| compound | system | method | remark | change in ideal work of separation per segregant atom, Rice-Wang thermodynamic model, segregant at its most favourable site on either fracture surface (negative if embrittling) [eV] | solute-induced change in work of separation, with the solute at its most stable site on either fracture surface [J/m2] |
|---|---|---|---|---|---|
| As at a Σ17(530)[001] STGB of bcc Mo | one solute atom per 0.87 nm² | r2SCAN | only its sign was checked against measurements | -2.44 | -0.45 |